DFT results

## clean NiSi(010) (Pnma setting, b the shortest axis), surface Ni atom (bonded to 4 Si, and to C and Pt of the adsorbate; 0.3 Å above the adsorbate-free surface's top heavy atom) beside reacted Pt(MeCp)Me3 (split into C2H6Pt (on Ni and Si), C6H7 (on Ni and Si) and CH3 (on Si)), surface coverage 0.89 nm⁻²
RPBE ΔSCF on r2SCAN+rVV10 geometries results
remark: its lab check passed, but had no case like this; the thin slab distorts; the surface is metastable, as it has a lower form; its calibration, in a metal, may not carry over; other products may be lower
Ni 2p3/2 BE (vs. EF, one-point calibration to experiment): 852.84 eV